Calculated properties

r2SCAN+rVV10 predicts that tricarbonyl(trimethylenemethane)ruthenium adsorbed on a full inhibitor layer of CF3COOH (bound by CF3COOH → C2O2F3* + ½ H2; 6.1 per nm²), less one molecule per cell, on bare Cu(111) (1.48 nm² cell) has a d_min(H_molecule–F_inhibitor) of 2.44 Å, a height of the precursor Ru atom above the topmost heavy atom of the undisturbed layer of 2.0 Å and a sum of the Bader net atomic charges over the adsorbed molecule of 0.03 e.